Computed values

Calculations on the first transition state for cleavage of the Si–O bond in the SiO<sub>2</sub> cluster model Si(OH)<sub>3</sub>-OSi(OH)<sub>3</sub> by HF<sub>2</sub>⁻ in aqueous solution (6 further explicit waters, etchant at 1 mol/L, associative path; at this point: Si-F forms) with B3LYP-D4/C-PCM yield a Si-O bond distance (bond to the leaving group) of 1.641 Å, an absolute value of the imaginary frequency of 184 1/cm, an interatomic distance r(Si-F) for the developing bond of 2.161 Å and a forming bond–leaving group bond angle of 81 °. Calculations on the Cl_O defect in a-Ga-Zn-O (Ga/Zn = 1/1) (at an O site originally bonded to Ga at 1.83 Å, Ga at 1.88 Å, Zn at 1.99 Å) with HSE06 (relaxed in HSE06) (remark: a learned potential made the glass; not checked against measurements; one site in one model; includes a lasting rearrangement of the glass) yield a reaction energy ΔE for V_O (charge 0) + ½Cl<sub>2</sub> → filled site (charge +1) with E<sub>F</sub> at the conduction band minimum (negative if favourable) of -1.53 eV and a reaction energy ΔE for V_O (charge +2) + ½Cl<sub>2</sub> → filled site (charge +1) with E<sub>F</sub> at the conduction band minimum (negative if favourable) of -2.95 eV.